With r2SCAN+rVV10, we obtain for an Ag3Sn(100) [Pmmn]/Cu3Al(001) [Pmmn] junction an ideal work of separation of 2.24 J/m2, a shortest interfacial contact distance of 2.57 Å and a contact potential difference Φ(Ag3Sn) − Φ(Cu3Al) of -0.310 eV.